Calculated properties

Within PBEsol, GaAlO$_{3}$ [R3c] is found to have an energy relative to the R$\bar{3}$ ordering of 0.134 meV/atom.
Within AM05, ZnSiCl$_{6}$ [P3] (remark: doubtful: it includes the strain energy of another functional's geometry) is found to have an energy relative to the R$\bar{3}$ ordering of 13.80 meV/atom.